r2SCAN on HSE06 geometries gives a Li dopant on a Zn site complexed with a Na dopant on a Zn site in wurtzite zinc monoxide [P6<sub>3</sub>mc] (charge -1, spin 1/2, about C1 symmetry, nucleus: O with 4 Zn at 1.95 to 1.99 Å, 3.0 Å from the atom with the most spin) an oxygen-17 quadrupole coupling constant (QCC) of -0.60 MHz and a spin-up minus spin-down electron count in the atom's Voronoi cell of 0.036 electrons.
PBEsol ΔSCF on r2SCAN geometries gives Mo on W's site next to interstitial H in 2H-WS2 [P63/mmc] (2H polytype, at the measured lattice, charge +1, atom: W with 1 H at 1.85 Å and 6 S at 2.39 to 2.44 Å, 1.9 Å from the defect) (remark: such values missed their lab check, which had only other elements) a W 4f BE shift vs. pristine crystal of 0.80 eV.
PBEsol on r2SCAN geometries gives Hf migration by the vacancy mechanism in CoSi2 [Fm-3m] (starting from Hf on Co's site and a vacancy of Co, whose lowest pair has Hf moved to Si's site) (remark: not checked against measurements; a structure wasn't relaxed in its final electronic state; an upper bound; activation energies built on it missed their lab check) a barrier to long-range 3D migration of 2.89 eV and a highest saddle-point energy for solute jumps, relative to the most stable solute–vacancy pair of 2.03 eV.
DD-r2SCAN gives C on Si's site in β-Si3N4 [P63/m] (net spin 0 μB at charge 0 and 1 μB at charge -1) (remark: one charge is never the lowest (negative U); such values missed their lab check) a Franck–Condon shift d<sub>FC</sub> in charge state 0, from the geometry of charge state -1 of 1.67 eV, a S (q = 0, from the q = -1 geometry) of 21, an effective phonon frequency ħΩ for charge state 0 in the 0/-1 configuration coordinate diagram of 74 meV, a Franck–Condon shift d<sub>FC</sub> in charge state -1, from the geometry of charge state 0 of 2.02 eV, a S (q = -1, from the q = 0 geometry) of 43 and an effective phonon frequency ħΩ for charge state -1 in the 0/-1 configuration coordinate diagram of 43 meV.
PBEsol on r2SCAN geometries predicts that V on Os's site at the I2 stacking fault on (0001) in Os [P63/mmc] (remark: not checked against measurements) has a segregation energy at the site closest to the fault plane (negative = bound) of -0.028 eV.
PBEsol predicts that a single O adatom on Ir(110) (remark: the same calculation in r2SCAN+rVV10 missed its lab check on barriers) has a surface migration energy by the hopping mechanism, easiest direction of 0.879 eV and a surface migration energy by the hopping mechanism, second easiest direction of 1.192 eV.
RPBE on r2SCAN geometries predicts that a recoiling N atom in Si2N2O (sinoite structure, axes c < b < a, bonded to 3 Si, 200-atom cell at 0 K, kicked along [0.24 -0.08 -1], 35° from pointing at a bonded neighbour, on a line that passes 1.0 Å from the Si atom 1.4 Å ahead, one trajectory after a recoil of 20.6 eV) (remark: not checked against measurements) has a trajectory maximum of E<sub>pot</sub> − E<sub>pot</sub>(perfect crystal) of 15.91 eV.
PBE0-D3(BJ)/SMD//B3LYP-D4 predicts that the aqueous cleavage of the Ge-Ge bond of GeH(GeH3)(OH)-GeH3 (a cluster model of germanium) by HF2⁻ with NH4⁺ (3 further explicit waters, etchant at 1 mol/L, its parts already together, direct path with no adduct) (remark: this method missed its lab check; a lower path may exist; ωB97M-V's barriers for Ge and SiGe are far above those from measured etch rates) has an overall free-energy barrier ΔG‡ (25 °C, largest climb from the reactants or any earlier minimum) of 139.2 kJ/mol and a log10 of the Eyring rate constant per bond (s⁻¹) at 25 °C and 1 M preassociated etchant of -11.6.
DD-r2SCAN predicts that a Zn dopant on a Ga site in β-gallium sesquioxide (Ga site with 4 O ligands, mean bond length 1.84 Å, net spin moment 2 μB when the charge is +1 and 1 μB when it is 0, metastable geometry at charge 0) has a (+1/0) defect level above the top of the valence band of 1.43 eV and a (+1/0) defect level below the bottom of the conduction band of 4.11 eV.
RPBE//rev-vdW-DF2 predicts that the reaction MoH2(EtCp)2* → MoH(EtCp)2* + H* on Mo(110) precovered with 9.1 O per nm² (surface cell area 1.75 nm²) (remark: an adsorbate's ring lies on the surface, and has nearly left its metal) has an activation energy from the adsorbed reactant of 0.33 eV.
HSE06 + transition-state theory with a kT/h prefactor gives near-interface regular La–O bond, a-La<sub>2</sub>O<sub>3</sub> on a-HfO<sub>2</sub> (0.9 Å into the amorphous HfO2 from interface 1, total charge 0, reaction: La-O + H2 → La-H + H-O) (remark: one path at one site in one model; the H2 is bound to the site; not checked against measurements) a log10 k<sub>f</sub> (k<sub>f</sub> in s⁻¹, ZPE-corrected) at 125 °C of 7.5, a log10 k<sub>f</sub> (k<sub>f</sub> in s⁻¹, ZPE-corrected) at 400 °C of 9.9, a log10(k<sub>rev</sub>/s⁻¹) with zero-point energy correction at 125 °C of 9.3 and a log10(k<sub>rev</sub>/s⁻¹) with zero-point energy correction at 400 °C of 11.0.
BEEF-vdW on rev-vdW-DF2 geometries predicts that an ordered monolayer of the carboxylic acid C13H26O2 (R-COOH → RCOO* + H*, R = dodecyl, H* on a surface anion) on clean rutile TiO<sub>2</sub>(110) (grafting density 2.61 molecules/nm², 1 per simulation cell) (remark: not checked against measurements; sensitive to the slab's thickness) has a reaction energy per molecule relative to the uncoated surface and gas-phase molecules (negative = favorable) of -2.00 eV.
ωB97M-V//ωB97X-D3(BJ) gives the gas-phase dissociation SnMe3(NMe2)⁺ → SnMe3 + NMe2⁺ (rearranged) (remark: not checked against measurements) a reaction energy for dissociation at 0 K of 1.47 eV.
RPBE//rev-vdW-DF2 predicts that the step Rh(C8H12)* → Rh(cyclo-CH<sub>2</sub>CH<sub>2</sub>CHCHCH<sub>2</sub>CHCHCH)* + H* on Rh(100) (cod: 1,5-cyclooctadiene) (remark: this method puts whole depositions too far uphill) has a Δ<sub>r</sub>E for separately adsorbed species of 0.67 eV.
r2SCAN gives an O atom (bonded to 3 In; to 4 In without the defect; 3.63 Å from the defect) at interstitial H (charge +1; as a hydroxyl; nearest metals In at 2.4 Å, In at 2.7 Å, In at 2.7 Å, In at 2.8 Å and In at 2.8 Å) in amorphous In2O3 (remark: not checked against measurements; a learned potential made the glass; without the cell's charged background, about 0.2 eV higher per unit of positive charge; with the core hole its sign may differ) an initial-state O 1s core-level shift (CLS) from the mean O binding energy in the defect-free film of 0.03 eV and an O 1s binding energy shift without final-state effects, relative to the same atom in the absence of the defect of 0.02 eV.
r2SCAN+rVV10 predicts that the band of the O-H stretch of weakly hydrogen-bonded OH bonded to Si (the higher in wavenumber of 2 such; 2 modes per cell) at the reacting site before the step O-SiMe3* + Al2Me6 → O-Al2Me5* + SiMe4 (earlier: SiMe3(NMe2) binds at O-H and loses NMe2 as HNMe2) on α-cristobalite SiO<sub>2</sub>(101) surface with 4.9 single silanol groups per nm² (cell area 1.6 nm²) (remark: not checked against measurements) has an out-of-plane IR intensity per cell of 1.4 km/mol.
RPBE//rev-vdW-DF2 predicts that the reaction [CH3][N]1[SiH]2[N]([CH3])[C]12[CH3]* → cyclo[C(CH3)N(CH3)SiHN(CH3)]* on Co(0001) (remark: it probably has a faster way to split; an earlier saddle may be higher; further bonds break past the saddle) has an activation energy from the adsorbed reactant of 1.56 eV and an E<sub>a</sub>,app (from the gas-phase reactant) of -0.72 eV.
optB88-vdW//rev-vdW-DF2 predicts that the reaction Ni(dmap)2* → Ni(CH3N(CH3)CH2C(CH3)O)(dmap)* + H* on Ni/Si-terminated NiSi(111) precovered with 2.6 Si per nm² (1.54 nm² cell, dmap: 1-dimethylamino-2-propoxide) (remark: the same calculation in rev-vdW-DF2 missed its lab check on clean surfaces' barriers; the barrier may be too high, as the path starts above the reactants' lowest state) has an activation energy from the adsorbed reactant of 1.04 eV and an E<sub>a</sub>,app (from the gas-phase reactant) of -1.00 eV.
B3LYP-D4/C-PCM predicts that the intermediate of HF-mediated Si-N bond scission in Si(OH)<sub>3</sub>-NH<sub>2</sub> (silicon nitride cluster model) in aqueous solution (1 further explicit water, etchant at 1 mol/L, associative path; at this point: adduct) has a Si–N distance to the leaving group of 1.951 Å, a Si–F bond distance (new bond) of 1.708 Å and a ∠(new ligand–central atom–leaving group) of 180 degrees.
PBEsol gives the solute Mn on the (110) surface of cubic W (wolfram) [Im-3m] (unreconstructed vicinal (5 4 -1) surface, steps along [1-11], terrace width 11.6 Å, one Mn per 8.2 Å of step length, Mn substituting for a surface-layer W atom at the foot of the step) a local magnetic moment on Mn of 1.6 μ_B.
HSE06 gives a Ge atom (bonded to 4 O at 1.71 to 1.95 Å; 0.0 Å from the defect's centre; 4.4 Å into the amorphous GeO2 from the interface) at a Ge dangling bond (backed by three O) (charge +1; 4.4 Å into the amorphous GeO2 from the interface) in a stack of GeO<sub>2</sub> on (001)-oriented Ge (remark: one small model of the interface; atoms move off their sites) a Ge IAO charge (ground state) of 1.67 e.
HSE06 gives La on Hf's site next to a vacancy of O in HfO2 [Pca21] (charge 0, spin 1/2, on the O site with 3 Hf at a mean 2.10 Å, about C1 symmetry, nucleus: O with 4 Hf at 2.09 to 2.32 Å, 2.2 Å from the atom with the most spin) (remark: the electron may be partly the host's own) a p-orbital spin population in the atom's PAW sphere of 0.022 electrons.
r2SCAN+rVV10 predicts that the short-circuited Mo(110)/Pca2_1-Hf<sub>0.5</sub>Zr<sub>0.5</sub>O<sub>2</sub>(001)/Mo(110) heterostructure (8 cation planes thick, ordered alloy, bcc Mo strained to fit the film, abrupt single-domain model, polarization counted from cubic fluorite, with 1/6 O added for each outermost cation at its top interface, at the top electrode) (remark: this method missed its lab check; includes any change in the interface's bonding) has a Φ<sub>n</sub>(P away from electrode) − Φ<sub>n</sub>(P toward electrode) of -0.22 eV and an effective screening length of -0.018 Å.
PBEsol on HSE06 geometries gives Co at an interstitial site in zinc-blende SiGe [F-43m] (an ordered alloy, charge +1, spin 1, about Td symmetry, nucleus: Ge with 4 Si at 2.40 to 2.44 Å and 1 Co at 2.81 Å, 2.81 Å from the atom with the most spin, mean of 6 alike) a spin-up minus spin-down electron count in the atom's Voronoi cell of 0.008 electrons.
binary-encounter-Bethe (BEB) theory on Hartree-Fock orbitals with an ωB97M-V threshold gives gaseous Hf(NHtBu)(OMe)3 (name: (tert-butylamido)trimethoxohafnium) (remark: not checked against measurements) a total electron-impact ionization cross section Q<sub>ion</sub>(70 eV) of 29.2 Å², a total electron-impact ionization cross section Q<sub>ion</sub>(100 eV) of 29.0 Å², a total electron-impact ionization cross section Q<sub>ion</sub>(200 eV) of 23.7 Å², a total electron-impact ionization cross section Q<sub>ion</sub>(500 eV) of 14.2 Å² and a total electron-impact ionization cross section Q<sub>ion</sub>(1000 eV) of 8.67 Å².
binary-encounter-Bethe (BEB) theory on Hartree-Fock orbitals with an ωB97M-V threshold predicts that gaseous La(NH2)(NEtMe)2 (name: amidobis(ethylmethylamido)lanthanum) (remark: not checked against measurements) has a total electron-impact ionization cross section Q<sub>ion</sub>(8 eV) of 0.211 Å², a total electron-impact ionization cross section Q<sub>ion</sub>(10 eV) of 1.07 Å², a total electron-impact ionization cross section Q<sub>ion</sub>(12 eV) of 2.36 Å², a total electron-impact ionization cross section Q<sub>ion</sub>(15 eV) of 5.09 Å², a total electron-impact ionization cross section Q<sub>ion</sub>(20 eV) of 11.1 Å² and a total electron-impact ionization cross section Q<sub>ion</sub>(30 eV) of 20.0 Å².
HSE06 gives Na on Zn's site in MgZn7Se8 [F-43m] (an ordered alloy, on the 24g site with 4 Se neighbours at a mean 2.46 Å) a nearest-neighbor Na-Se distance (charge state -1) of 2.65 Å and a Na dopant offset from the lattice site at q = -1 of 0.03 Å.
rev-vdW-DF2 with spin-orbit coupling gives a bilayer of ZrSSe (Se-Zr-S from the bottom) on ZrSSe (S-Zr-Se from the bottom) in AbC BcA stacking (sites lettered from the bottom, anions in capitals) (remark: not checked against measurements) a valence band maximum at the Γ point with respect to the top-surface vacuum level of -5.827 eV, a VBM weight on layer 1 from the bottom of 50 %, a VBM weight on layer 2 from the bottom of 50 %, an energy of the conduction band bottom at M with the top-side vacuum level set to zero of -5.407 eV, a share of the CBM partial charge density in layer 1 from the bottom of 50 % and a share of the CBM partial charge density in layer 2 from the bottom of 50 %.
r2SCAN with half a core hole predicts that an O atom (of a hydroxyl; neighbours Zn at 2.07 Å (which has 4 O), In at 2.27 Å (6 O), In at 2.37 Å (6 O); H at 0.970 Å; 0.97 Å from the defect) at interstitial H (charge +1; as a hydroxyl; nearest metals Zn at 2.4 Å, In at 2.7 Å, In at 2.7 Å, In at 2.8 Å and Zn at 2.9 Å) in amorphous 2:1:2 indium-gallium-zinc oxide (1 eV broadening, energies calibrated against the measured ZnO peak) (remark: not checked against measurements; a learned potential made the glass) has an O K-edge absorption intensity at the top of peak 1 of 2 (as a cross section) of 1.30 Mb and an O K-edge XANES peak height (absolute cross section, 2nd of 2 peaks) of 1.08 Mb.
r2SCAN+rVV10 gives a single Al adatom on 1L h-BN (remark: this method missed its lab check on barriers) a surface migration energy by the hopping mechanism, easiest direction of 0.028 eV.
LAK on r2SCAN geometries predicts that an In atom (bonded to 6 O; to 5 O without the defect; 2.63 Å from the defect) at interstitial H (charge -1; as a hydroxyl; nearest metals Zn at 2.3 Å, Zn at 2.3 Å, Zn at 2.6 Å, In at 2.6 Å and In at 2.6 Å) in indium zinc oxide (amorphous, 1 In per 5 Zn) (remark: such values missed their lab check, which had only other elements; a learned potential made the glass; metals trap two of the electrons, and in HSE06 such forms are almost never as stable as charge +1) has a ¹¹⁵In C_Q of 119 MHz.
a mean-field microkinetic model on rev-vdW-DF2 (worse than guessing on published processes) gives thermal ALD of Ru on Ru(0001) from RuF5, then H2 (doses: 10 Pa for 2 s then 100 Pa for 10 s, with 5 s purges) (remark: this model missed its lab check; by-products leave only because the model's crowding weakens their binding; self-limited growth) a net growth per cycle (GPC) of Ru at 200 °C of 0.24 atoms/nm² and a net growth per cycle (GPC) of Ru at 400 °C of 0.56 atoms/nm².